First-principles data

* PtAl2 (space group Fm-3m, cubic), gold incorporated on the platinum sublattice: RPBE on r²SCAN geometries (remark: not checked against measurements) Au impurity formation energy, referenced to bulk Au and bulk Pt 1.29 eV
* zinc-blende ZnS, germanium incorporated on the zinc sublattice, charge +2, atom: S with 1 Ge at 2.26 Å and 3 Zn at 2.46 Å, 2.3 Å from the defect: r²SCAN ΔSCF (remark: such values missed their lab check, which had only other elements) S 2p core-electron binding energy shift (ΔCEBE) relative to the pristine lattice 1.58 eV, initial-state contribution to the S 2p core-level shift relative to the perfect crystal 1.74 eV, screening contribution to the S 2p binding-energy shift with respect to the pristine crystal -0.16 eV
* VSi2 (space group P6_222, hexagonal), bound F–vacancy pair, with the vacancy on the Si site,: RPBE on rescaled r²SCAN geometries (remark: not checked against measurements) log₁₀ cv for 50% F trapping at 100 °C (cv in vacancies per host atom) -40.5, log₁₀ cv for 50% F trapping at 400 °C (cv in vacancies per host atom) -22.8, log₁₀ cv for 50% F trapping at 800 °C (cv in vacancies per host atom) -14.5
* Zr_Cu substitutional defect at the (112) symmetric [1-10]-tilt grain boundary in θ-CuAl2, solute concentration at the boundary of 1 atom/0.83 nm²: r2SCAN (remark: not checked against measurements; may depend strongly on the coverage; the fracture surfaces are metastable) Rice-Wang embrittlement energy per solute atom, signed negative for embrittlers and positive for cohesion enhancers, solute not redistributed after cleavage 0.15 eV, Δ(2γ_int), solute left at its as-cleaved site 0.03 J/m^2, FS segregation energy of the solute from a substitutional site in bulk CuAl2, solute remaining at the site exposed by cleavage (negative = bound) -1.86 eV
* zinc-blende InP (space group F-43m), Sr on In's site, charge -1, no free-carrier scattering: r²SCAN + T-matrix and Boltzmann transport (remark: this method missed its lab check on dopants that give free carriers; the defect's scattering is probably a little low) number density of defects degrading the 300 K lattice thermal conductivity by 10% 7.1e+17 cm⁻³, number density of defects degrading the 300 K lattice thermal conductivity by 50% 2.3e+19 cm⁻³
* amorphous 2:1:3 indium-gallium-zinc oxide, Zn atom (bonded to 5 O at 1.97 to 2.33 Å), quenched, defect-free, sample ID 7: r2SCAN (remark: such values missed their lab check; a learned potential made the glass) zinc-67 quadrupolar coupling C_Q 6.2 MHz, ηQ 0.81
* amorphous In-Zn-O with In:Zn = 2:1, O atom (bonded to 4 In; 3.16 Å from the defect) at an O vacancy holding one H (charge +1; as H on metal; the missing O was bonded to 4 In; nearest metals In at 1.9 Å, In at 2.4 Å, In at 2.4 Å, In at 2.8 Å and Zn at 3.5 Å): HSE06 on r²SCAN geometries (remark: such values missed their lab check; a learned potential made the glass) ¹⁷O quadrupolar coupling constant C_Q -2.61 MHz
* bare monoclinic ZrO2(001), ordered monolayer of the phosphonic acid C8H19O3P (R-PO(OH)2 → RPO3H* + H*, R = octyl, H* on a surface anion), 3.73 molecules per nm², 1 per cell: r²SCAN+rVV10 on rev-vdW-DF2 geometries (remark: not checked against measurements; the surface may rebuild to a lower form) reaction energy per molecule relative to the uncoated surface and gas-phase molecules (negative = favorable) -4.18 eV
* Ge-H cleavage, Ge(SiH3)3-H cluster for SiGe, F⁻ with NH4⁺, aqueous, microsolvated by 3 additional H2O, c(preassociated etchant) = 1 mol/L, direct path without an adduct: ωB97M-V/SMD//B3LYP-D4 (remark: this method missed its lab check) electronic energy of the pre-reaction complex with respect to the separated reactants -25.8 kJ mol⁻¹, electronic energy of the transition state relative to the separated reactants (Ge-F forms, Ge-H breaks and H transfer) 108.7 kJ/mol, Eel(product complex) − Eel(separated reactants) 20.3 kJ mol⁻¹
* ferroelectric orthorhombic HfO2, strontium incorporated on the hafnium sublattice, total magnetization (μB): 1 for q = +1, 0 for q = 0: HISS (remark: the same atoms are lower as another defect; this method missed its lab check) transition level ε(+/0) measured from the VBM 1.21 eV, donor ionization energy (+/0) 5.76 eV
* C (space group Fd-3m, cubic), germanium–oxygen defect pair (Ge(C)–O(C)), charge +1, spin 1/2, about Cs symmetry, nucleus: Ge with 1 O at 1.77 Å and 3 C at 1.77 to 1.78 Å, part of the defect, 2.73 Å from the atom with the most spin: DD-PBE0 on HSE06 geometries germanium-73 quadrupole coupling constant (QCC) -154 MHz, net spin within the atom's Voronoi cell 0.009 electrons
* diamond-cubic Ge, hydrogen at an interstitial site, at the measured lattice, charge 0, spin 1/2, about D3d symmetry, nucleus: Ge with 4 Ge at 2.43 to 2.45 Å, 3.71 Å from the atom with the most spin, mean of 6 alike: HSE06 (remark: this charge is never the stable one; probably depends on the cell's size; the isotropic part lacks core polarization) germanium-73 hyperfine tensor eigenvalue closest to zero -12.4 MHz, intermediate-magnitude principal value of the ⁷³Ge hyperfine tensor -13.0 MHz, ⁷³Ge principal hyperfine coupling constant (largest in magnitude) -13.5 MHz
* interstitial B near the interface of amorphous SiO2 on amorphous InGaZnO4, 0.6 Å into the amorphous SiO2 from interface 2, bonded to 3 O at charge +3, bonded to 3 O at charge +1, Fermi level at the VBM of amorphous InGaZnO4, against α-rhombohedral B: r2SCAN (remark: one site in one model; not converged with the cell's size; not checked against measurements) defect formation energy in charge state +2 -2.97 eV, defect formation energy in charge state +1 -2.02 eV
* S on As's site with added H near the interface of Al2O3 on As-terminated In0.5Ga0.5As(001), depth 4.0 Å in the In0.5Ga0.5As, upper As-terminated (001) face against Al2O3, interface 1: HISS (remark: one site in one model; its depth differs with its charge; the same calculation in HSE06 missed its lab check) +2/0 trap level above the In0.5Ga0.5As valence band edge 0.25 eV
* B4 ZnO, bismuth incorporated on the zinc sublattice, charge +2, spin 1/2, about C3v symmetry, nucleus: O with 3 Zn at 2.06 to 2.07 Å and 1 Bi at 2.11 Å, 3.38 Å from the atom with the most spin: DD-PBE0 on HSE06 geometries isotropic ¹⁷O hyperfine constant A_iso -59.7 MHz, uniaxial hyperfine constant b of the oxygen-17 nucleus (A∥ = a + 2b) -28.4 MHz, electric quadrupole interaction constant eQV_zz/h of O-17 -3.97 MHz, net spin within the atom's Voronoi cell 0.160 electrons
* 4H-SiC(000-1), with one H on each top C atom, after adsorbing 12.2 O per nm², 0.98 nm² cell: r²SCAN+rVV10 (remark: a rebuilt layer, which a real surface needn't reach; on the hexagonally stacked one of this polytype's two terraces; this method missed its lab check on level shifts) E_vac(modified) − E_vac(unmodified), each relative to the potential deep in the slab 0.23 eV